Calculated properties

clean TiN(100) surface, reaction [C2H6N]* + Ru(EtCp)(dmpd) → dmpd* + [C2H6N]Ru(EtCp) (Ru(EtCp)(dmpd) = (2,4-dimethylpentadienyl)(ethylcyclopentadienyl)ruthenium) at a full inhibitor layer of bis(dimethylamino)dimethylsilane (bound by SiMe2(NMe2)2 → SiC4H12N* + C2H6N*; 1.1 per nm²), slab cell with a surface area of 1.78 nm² by optB88-vdW//r2SCAN+rVV10 (remark: not checked against measurements; a higher saddle may lie on the way; a structure isn't fully relaxed; from a constrained structure, not a true saddle; the true top may be higher) -> apparent activation energy relative to the separated reactants 2.95 eV
amorphous Al2O3 with 7.2 OH per nm², carrying the product of O-H* + RuO4 → O-RuO3(OH)*, reaction RuO3(OH)* + H2 → (RuO3(OH)·H2)* (with its H-H bond parted), 1.11 nm² cell by HSE06-D3(BJ)//r2SCAN+rVV10 (remark: not checked against measurements; one patch of a glass that a learned potential made; the slab has a lower form) -> apparent activation energy relative to the separated reactants 0.01 eV, ΔE_rxn (separated reactants → adsorbed products) -4.53 eV
amorphous Ta2O5 with 4.7 OH per nm², reaction O-[C5H13O2Si]* + Hf(NMe2)4 → O-Hf(NMe2)3* + [C5H13O2Si]NMe2 (Hf(NMe2)4 = tetrakis(dimethylamido)hafnium) at a full inhibitor layer of trimethoxy(propyl)silane (bound by Si(nPr)(OMe)3 + H* → SiC5H13O2* + CH4O; 1.6 per nm²), less one molecule per cell,, 1.27 nm² cell by r2SCAN+rVV10 (remark: not checked against measurements; from a constrained structure, not a true saddle; one patch of a glass that a learned potential made; other bonds change too; the slab has a lower form) -> apparent activation energy relative to the separated reactants 0.33 eV
amorphous SiBCN with 8% H (modelled as Si28B24N54C8H10), reaction Si-C + H2 → Si-H + H-C of one molecule with one Si-C bond, at one 1.9 Å bond picked as typical, with the attacked Si bonded to 2 N and 2 C, and the leaving C to 2 B and 2 Si at angles of 95°, 115° and 130° to the bond by PBE0-D3(BJ) on r2SCAN+rVV10 geometries (remark: barely checked against measurements; the glass is a bond-switching model; other bonds change too; this glass's gap and easiest reactions may be those of defects; probably about 0.2 eV too low, to judge by coupled cluster on molecules) -> TS energy (relative to the isolated molecule and bare glass) 2.83 eV, E_act with respect to the molecule's most favorable state next to the bond 0.91 eV
amorphous SiO2 with 4.1 OH/nm², reaction O-[C3H9Si]* + CoCp2 → O-Co(C5H5)* + [C3H9Si]C5H5 (CoCp2 = bis(cyclopentadienyl)cobalt) at a full inhibitor layer of (dimethylamino)trimethylsilane (bound by SiMe3(NMe2) + H* → SiC3H9* + C2H7N; 2.8 per nm²), less one molecule per cell,, slab cell with a surface area of 1.45 nm² by rev-vdW-DF2//r2SCAN+rVV10 (remark: not checked against measurements; a structure isn't fully relaxed; from a constrained structure, not a true saddle; one patch of a glass that a learned potential made; the slab has a lower form) -> apparent activation energy relative to the separated reactants 2.58 eV, energy barrier with respect to the adsorbed state 3.26 eV
clean W(110) surface, reaction Hf(MeCp)2Me(OMe) → Hf(MeCp)2(OMe)* + Me* (Hf(MeCp)2Me(OMe) = methoxo(methyl)bis(methylcyclopentadienyl)hafnium) at a full inhibitor layer of (dimethylamino)trimethylsilane (bound by SiMe3(NMe2) → SiC5H14N* + ½ H2; 2.0 per nm²), less one molecule per cell,, slab cell with a surface area of 1.48 nm² by r2SCAN+rVV10 (remark: not checked against measurements; from a constrained structure, not a true saddle) -> apparent activation energy relative to the separated reactants -1.86 eV, energy barrier with respect to the adsorbed state 0.12 eV, TS energy on the inhibited surface relative to that on the uninhibited surface, each at its best site 1.22 eV
clean Cu(111) surface, reaction [C5H7O2]* + Hf(NMe2)4 → NMe2* + [C5H7O2]Hf(NMe2)3* (Hf(NMe2)4 = tetrakis(dimethylamido)hafnium) at a full inhibitor layer of acetylacetone (enol) (bound by Hacac → C5H7O2* + ½ H2; 2.7 per nm²), slab cell with a surface area of 1.48 nm² by optB88-vdW//r2SCAN+rVV10 (remark: not checked against measurements; an unconfirmed saddle) -> apparent activation energy relative to the separated reactants -0.79 eV
amorphous Si3N4 surface with 4.3 NH2 nm⁻² and 4.3 NH nm⁻², reaction RuCpEt(CO)2 → RuC9H10O2* (in which the surface's Si-N bond parts; RuCpEt(CO)2 = dicarbonyl(cyclopentadienyl)(ethyl)ruthenium) at a full inhibitor layer of acetylacetone (enol) (bound by Hacac + NH2* → C5H7O2* + NH3; 3.4 per nm²), less one molecule per cell,, slab cell with a surface area of 1.16 nm² by r2SCAN+rVV10 (remark: not checked against measurements; its edge-sharing tetrahedra may be unusually reactive; one patch of a glass that a learned potential made; the slab has a lower form) -> apparent activation energy relative to the separated reactants 1.32 eV, energy barrier with respect to the adsorbed state 2.17 eV, TS energy on the inhibited surface relative to that on the uninhibited surface, each at its best site 0.96 eV, ΔE_rxn (separated reactants → adsorbed products) 0.71 eV
clean Mo(110) surface, reaction GaMe3 → C3H8Ga* + H* (by C-H scission; GaMe3 = trimethylgallium) at a full inhibitor layer of aniline (bound by aniline → C6H6N* + ½ H2; 2.6 per nm²), slab cell with a surface area of 1.54 nm² by optB88-vdW//r2SCAN+rVV10 (remark: not checked against measurements; the inhibitors move aside, over an unknown barrier) -> apparent activation energy relative to the separated reactants 1.06 eV, energy barrier with respect to the adsorbed state 1.82 eV, TS energy on the inhibited surface relative to that on the uninhibited surface, each at its best site 2.14 eV, ΔE_rxn (separated reactants → adsorbed products) -0.53 eV
clean Ru(0001) surface, reaction Ru(EtCp)(NC4H4) → C11H12NRu* + H* (by C-H scission; Ru(EtCp)(NC4H4) = (ethylcyclopentadienyl)(pyrrolyl)ruthenium) at a full inhibitor layer of butanethiol (bound by BuSH → C4H9S* + ½ H2; 5.7 per nm²), less one molecule per cell,, slab cell with a surface area of 1.57 nm² by r2SCAN+rVV10 (remark: not checked against measurements; an unconfirmed saddle) -> apparent activation energy relative to the separated reactants 0.61 eV, energy barrier with respect to the adsorbed state 1.25 eV, TS energy on the inhibited surface relative to that on the uninhibited surface, each at its best site 4.06 eV
amorphous AlN, reaction Al-N + H2 → Al-H + H-N of one molecule with one Al-N bond, lowest found in a search over such bonds by PBE0-D3(BJ) on r2SCAN+rVV10 geometries (remark: barely checked against measurements; a learned potential made the glass; probably about 0.2 eV too low, to judge by coupled cluster on molecules; the search is unsure in glasses with a metal; the molecule may have easier ways to react) -> TS energy (relative to the isolated molecule and bare glass) 0.60 eV
amorphous HfO2 with 6.7 OH/nm², reaction [C4H9N]H* + HfCp(NMe2)3 → [C4H9N]Hf(C5H5)(NMe2)2* + HNMe2 (HfCp(NMe2)3 = (cyclopentadienyl)tris(dimethylamido)hafnium) at a full inhibitor layer of butylamine (bound by BuNH2 + OH* → C4H10N* + H2O; 4.2 per nm²), slab cell with a surface area of 1.19 nm² by r2SCAN+rVV10 (remark: not checked against measurements; a higher saddle may lie on the way; one patch of a glass that a learned potential made) -> apparent activation energy relative to the separated reactants 2.17 eV, energy barrier with respect to the adsorbed state 3.02 eV
amorphous Al2SiO5, reaction Si-O + H2O → Si-OH + H-O of one molecule with one Si-O bond, mean over 3 typical bonds by rev-vdW-DF2 on r2SCAN+rVV10 geometries (remark: barely checked against measurements; a learned potential made the glass; probably about 0.2 eV too low, to judge by coupled cluster on molecules; the search is unsure in glasses with a metal; at some sites the attacked bond doesn't fully break; at some sites a higher saddle may lie on the way) -> TS energy (relative to the isolated molecule and bare glass) 1.35 eV